compound; space group; case; method; remark; result
hexagonal lanthanum oxide; P-3m1; Fe incorporated on the La sublattice, charge +3, spin 2, about C1 symmetry, nucleus: Fe with 4 O at 1.70 to 1.73 Å, part of the defect and with the most spin; r2SCAN on HSE06 geometries; "this charge is never the stable one; a lower, rearranged state exists"; Voronoi spin population of the atom 2.330 electrons
rutile SnO2; P42/mnm; Ta on Sn's site next to Zn on Sn's site, charge +1, spin 1, about C1 symmetry, nucleus: Sn with 6 O at 2.03 to 2.07 Å, 4.7 Å from the atom with the most spin; PBEsol on HSE06 geometries; not a gapped ground state in this method; Voronoi spin population of the atom -0.001 electrons
silicon (Si); -; interstitial Cr atom complexed with a substitutional Au impurity, charge -1, spin 2, about Cs symmetry, nucleus: Si with 4 Si at 2.36 Å, 6.08 Å from the atom with the most spin, mean of 2 alike; DD-PBE0 on HSE06 geometries; sensitive to the k-mesh; Voronoi spin population of the atom -0.018 electrons
orthorhombic hafnium oxide (HfO2); Pca21; O vacancy complexed with Ti incorporated on the Hf sublattice, charge -1, spin 1/2, on the O site with 4 Hf at a mean 2.18 Å, about C1 symmetry, nucleus: Ti with 6 O at 1.99 to 2.56 Å, part of the defect and with the most spin; r2SCAN on HSE06 geometries; the electron may be partly the host's own; Voronoi spin population of the atom 0.871 electrons
gallium phosphide (GaP); -; interstitial H atom complexed with a Ga vacancy, charge -1, spin 1/2, about Cs symmetry, nucleus: Ga with 4 P at 2.35 to 2.38 Å, 2.35 Å from the atom with the most spin; PBEsol on HSE06 geometries; -; Voronoi spin population of the atom 0.007 electrons
rutile titanium dioxide; P42/mnm; Rh incorporated on the Ti sublattice, charge 0, spin 1/2, about C2h symmetry, nucleus: Ti with 6 O at 1.92 to 1.99 Å, 3.58 Å from the atom with the most spin, mean of 4 alike; DD-PBE0 on HSE06 geometries; -; Voronoi spin population of the atom 0.001 electrons
zinc-blende Si0.5Ge0.5; -; Co incorporated on the Si sublattice, an ordered alloy, charge -1, spin 1, about Cs symmetry, nucleus: Si with 4 Ge at 2.39 to 2.41 Å, 3.96 Å from the atom with the most spin; r2SCAN on HSE06 geometries; -; Voronoi spin population of the atom 0.013 electrons
corundum (alumina); -; Ni incorporated on the Al sublattice, charge -2, spin 1/2, about C1 symmetry, nucleus: Ni with 4 O at 1.97 to 2.24 Å, part of the defect and with the most spin; HSE06 hybrid DFT; -; "Voronoi spin population of the atom 0.946 electrons; s contribution to the site's PAW-sphere spin magnetisation 0.005 electrons; site-projected net spin of p character (PAW sphere) 0.004 electrons; d-projected spin magnetization within the atom's PAW sphere 0.931 electrons"
gallium arsenide (GaAs); -; Ir incorporated on the Ga sublattice, charge +1, spin 1/2, about C3v symmetry, nucleus: Ga with 4 As at 2.44 to 2.48 Å, 4.08 Å from the atom with the most spin, mean of 3 alike; PBEsol on HSE06 geometries; sensitive to the k-mesh; Voronoi spin population of the atom 0.033 electrons
alpha-quartz SiO2; P3221; Ir on Si's site, charge -1, spin 1, about C2 symmetry, nucleus: Ir with 4 O at 1.94 to 1.95 Å, part of the defect and with the most spin; HSE06 hybrid DFT; -; "Voronoi spin population of the atom 1.436 electrons; s contribution to the site's PAW-sphere spin magnetisation 0.088 electrons; site-projected net spin of p character (PAW sphere) 0.018 electrons; d-projected spin magnetization within the atom's PAW sphere 1.339 electrons; atomic f spin population ρ_f (PAW sphere) 0.001 electrons"
β-Si3N4; P63/m; Si on N's site next to Ti on Si's site, charge 0, spin 1/2, on the N site with 3 Si at a mean 1.73 Å, about Cs symmetry, nucleus: Si with 4 N at 1.71 to 1.75 Å, 3.62 Å from the atom with the most spin, mean of 2 alike; r2SCAN on HSE06 geometries; -; Voronoi spin population of the atom 0.002 electrons
ordered Hf0.5Zr0.5O2; Pc; interstitial H atom complexed with Ti incorporated on the Hf sublattice, polar orthorhombic phase, Hf and Zr in alternate (001) planes, charge -2, spin 1/2, about C1 symmetry, nucleus: Zr with 7 O at 2.05 to 2.25 Å, 3.42 Å from the atom with the most spin; DD-PBE0 on HSE06 geometries; -; Voronoi spin population of the atom 0.002 electrons
tetragonal zirconium silicate (ZrSiO4); I41/amd; O vacancy complexed with an O vacancy, charge -3, spin 1/2, about C1 symmetry, nucleus: O with 1 Si at 1.70 Å and 2 Zr at 2.10 to 2.20 Å, 3.8 Å from the atom with the most spin; r2SCAN on HSE06 geometries; -; Voronoi spin population of the atom 0.013 electrons
sinoite (disilicon dinitride oxide); -; C incorporated on the N sublattice complexed with C incorporated on the N sublattice, charge 0, spin 1, about C1 symmetry, nucleus: Si with 1 O at 1.63 Å, 2 N at 1.72 to 1.73 Å and 1 C at 1.81 Å, 1.81 Å from the atom with the most spin; HSE06 hybrid DFT; -; "Voronoi spin population of the atom 0.018 electrons; s contribution to the site's PAW-sphere spin magnetisation -0.004 electrons; site-projected net spin of p character (PAW sphere) -0.005 electrons; d-projected spin magnetization within the atom's PAW sphere 0.009 electrons"
germanium (Ge); -; substitutional C impurity complexed with a substitutional Bi impurity, at the measured lattice, charge 0, spin 1/2, about C3v symmetry, nucleus: Ge with 4 Ge at 2.43 to 2.45 Å, 6.61 Å from the atom with the most spin, mean of 3 alike; r2SCAN on HSE06 geometries; -; Voronoi spin population of the atom 0.015 electrons
4H-SiC; P63mc; Be on C's site, 4H polytype, charge -1, spin 1/2, on the quasi-cubic site of C, about Cs symmetry, nucleus: Si with 4 C at 1.88 to 1.90 Å, 4.76 Å from the atom with the most spin, mean of 2 alike; PBEsol on HSE06 geometries; -; Voronoi spin population of the atom 0.015 electrons
aluminum nitride (AlN); -; N vacancy complexed with Sc incorporated on the Al sublattice, charge -1, spin 1, about Cs symmetry, nucleus: Sc with 3 N at 2.11 to 2.16 Å, part of the defect and with the most spin; HSE06 hybrid DFT; -; "Voronoi spin population of the atom 0.660 electrons; s contribution to the site's PAW-sphere spin magnetisation 0.010 electrons; site-projected net spin of p character (PAW sphere) 0.057 electrons; d-projected spin magnetization within the atom's PAW sphere 0.448 electrons"
zircon-type hafnium silicate; -; La incorporated on the Hf sublattice, charge +1, spin 1, about C1 symmetry, nucleus: Si with 4 O at 1.60 to 1.65 Å, 1.65 Å from the atom with the most spin, mean of 2 alike; PBEsol on HSE06 geometries; the defect's images may have set the spin's place; Voronoi spin population of the atom -0.005 electrons
monoclinic zirconia; -; Nb incorporated on the Zr sublattice complexed with La incorporated on the Zr sublattice, charge -1, spin 1/2, about C1 symmetry, nucleus: Zr with 7 O at 2.06 to 2.27 Å, 3.4 Å from the atom with the most spin; r2SCAN on HSE06 geometries; -; Voronoi spin population of the atom 0.011 electrons